DFT results

crystal & space group & case & method & remark & 3D migration barrier [eV] & E_saddle,max (solute hops) − E_min (solute–vacancy pair) [eV] \\
\hline
OsAl & Pm3̄m & vacancy-assisted sodium migration, occupying the Al lattice site, associated with a missing Al atom & r²SCAN & not checked against measurements; a lower, disordered structure isn't counted; activation energies built on it missed their lab check & 3.67 & 3.67 \\